- ordered SrS0.5Se0.5 [P4/mmm], -2.25% biaxial strain in the (110) plane, other dimensions held: r²SCAN mean distance to the closest neighbouring atom 3.014 Å, shortest S nearest-neighbour distance 3.014 Å, maximum distance from S to its first-shell neighbors 3.083 Å
- Rb2RuClBr5 [I4mm], on the lattice of Cs2RuClBr5: GGA-PBEsol mean distance to the closest neighbouring atom 2.714 Å, average of the 12 shortest interatomic distances from the Rb site 3.708 Å
- BaLu2O4 [Fd-3m], on the lattice of BaY2O4: r²SCAN mean distance to the closest neighbouring atom 2.326 Å, average of the 6 shortest interatomic distances from the Lu site 2.291 Å
- SrCu4Ag [F-43m], on the lattice of SrPd4Ag: r²SCAN mean distance to the closest neighbouring atom 2.805 Å, average of the 6 shortest interatomic distances from the Cu site 2.694 Å
- chalcopyrite-type ZnGeP2, +1% biaxial strain in the (110) plane, other dimensions held: r²SCAN mean distance to the closest neighbouring atom 2.352 Å, shortest Zn nearest-neighbour distance 2.373 Å, maximum distance from Zn to its first-shell neighbors 2.382 Å
- CsAgSnCl6 [P312], +4.5% shear strain between [11-20] and [1-100]: r²SCAN mean distance to the closest neighbouring atom 2.597 Å, shortest Ag nearest-neighbour distance 2.722 Å, maximum distance from Ag to its first-shell neighbors 2.790 Å
- Co2N [Pnnm], +5.4% shear strain between [010] and [100]: r²SCAN mean distance to the closest neighbouring atom 1.853 Å, shortest N nearest-neighbour distance 1.819 Å, maximum distance from N to its first-shell neighbors 1.906 Å
- Pd9InSb2 [P-3m1], +4.5% shear strain between [0001] and [1-100]: r²SCAN mean distance to the closest neighbouring atom 2.798 Å, shortest Sb nearest-neighbour distance 2.786 Å, maximum distance from Sb to its first-shell neighbors 2.951 Å